DFT results

With PBEsol with a finer k-mesh on r2SCAN+rVV10 geometries, we obtain for a polar o-phase (Pca21) HfO2 (001) layer between two grounded Si-terminated WSi2 (001) contacts (8 cation planes thick, tetragonal WSi2 strained to fit the film, abrupt single-domain model, polarization counted from cubic fluorite, polarized from bottom to top, with one O moved from the film's outermost layer into the electrode at the bottom interface, one per 52 Å², neutral cell) (remark: the same calculation in r2SCAN+rVV10 missed its lab check) an energy cost of moving the O atom from the film into the electrode of 3.60 eV.